- Na2ScBiSe2S2 [P2/m], +0.5% biaxial strain in the (001) plane: LAK onset energy of strong light absorption (abs. coeff. 10/μm) 2.830 eV, reflectance at 589 nm 24.78 %, refractive index at 589 nm 2.982, 589 nm extinction coefficient 0.000, refractive index at 193 nm 0.960, 193 nm extinction coefficient 1.975
- Ca2 O6 Ti1 Zr1 [P4/mmm]: HSE06 calculated VBM–CBM gap 3.18 eV